Computed values

Task: estimate the r2SCAN result for HfSiC2 (P3m1, No. 156) (-1% [0001] uniaxial strain).
Answer: calculated band gap 1.6 eV